Computed values

trigonal HfS2SnTe2 [P3m1], chlorine incorporated on the tellurium sublattice (Cl_Te) (site 4 of 4), 1 in every 12 substituted / r2SCAN+D3(BJ)+SOC / D(E) averaged from about 0.4 eV below to about 0.4 eV above EF 0.299 states/eV per atom
hexagonal CScSnZr [P-6m2], neutral antisite scandium on the zirconium sublattice (Sc_Zr), 32 atoms per supercell / DFT (LDA) / D(E) averaged from about 0.4 eV below to about 0.4 eV above EF 0.366 states/eV per atom
orthorhombic Cu3S4Sb [Pmn2_1], titanium incorporated on the antimony sublattice (Ti_Sb), 1 in every 4 substituted / hybrid DFT (HSE06) / D(E) averaged from about 0.4 eV below to about 0.4 eV above EF 0.264 states/eV per atom
tetragonal Co4IrPd2PtSi4 [I-42m] / DFT (r2SCAN) / D(E) averaged from about 0.4 eV below to about 0.4 eV above EF 0.695 states/eV per atom / formation energy referenced to the P-4m2 phases of Co2PtPdSi2 and Co2IrPdSi2 -1.394 meV/atom